DFT results

At the the study of adsorption in the RPA (on RPBE's orbitals and r2SCAN's structures) level, the (110) surface plane of Cd2V2O7 [C2/m] (sites: 1) shows a ΔE_H* (RPA) of 0.20 eV.